Calculated properties

tetragonal SiS2 (I-42d); r²SCAN+rVV10, averaged at 300 K; average hole effective mass 1.29 m_e
RbLiSnO₂ (C2/m); r²SCAN, averaged at 300 K; average hole effective mass 2.96 m_e